| compound | case | theory | remark | result |
|---|---|---|---|---|
| isolated slab with 8 metal-atom layers built from bulk ferroelectric Pca21 ZrO2 in the (011) orientation | polar c axis, 3 O adsorbed as peroxide per 38 Å² cell on each surface | one-shot HSE06 on r2SCAN+rVV10 orbitals and geometries | not checked against measurements; includes the effect of the field from its faces' net charge | slab energy in excess of the bulk crystal and free O2 at 0 K, divided by the total area of both surfaces 2.301 J m⁻²; E_form from bulk monoclinic P21/c and free molecular O2 at 0 K 741.5 meV per cation |
| isolated slab with 6 metal-atom layers built from bulk P42/nmc HfO2 in the (110) orientation | 1 O replaced with 1 NH per face per 26 Å² surface unit cell, indices based on a 3.6 × 3.6 × 5.2 Å unit cell | PBEsol on r2SCAN+rVV10 geometries | not checked against measurements; the film left that phase as it relaxed, and what it became depends on the search | surface excess energy per unit area, averaged over the top and bottom surfaces and referenced to the crystal and free NH3 and H2O at 0 K 1.998 J m⁻²; energy with respect to the bulk monoclinic (P21/c) phase and isolated NH3 and H2O molecules at 0 K 675.2 meV per cation |
| isolated slab with 6 metal-atom layers built from bulk ferroelectric Pca21 Hf0.5Zr0.5O2 in the (001) orientation | polar axis c, Hf and Zr in alternate planes, with 2 × (F⁻ added on the positive face and O replaced by F on the negative face) per 26 Å² cell, faces named by its polarization as cut | LDA on r2SCAN+rVV10 geometries | not checked against measurements; the film left that phase as it relaxed, and what it became depends on the search | surface excess energy per unit area, averaged over the top and bottom surfaces and referenced to the crystal and free HF and H2O at 0 K -0.111 J m⁻²; energy with respect to the bulk monoclinic (P21/c) phase and isolated HF and H2O molecules at 0 K 13.4 meV per cation; E_vac(P+ face) − E_vac(P− face) 0.01 eV |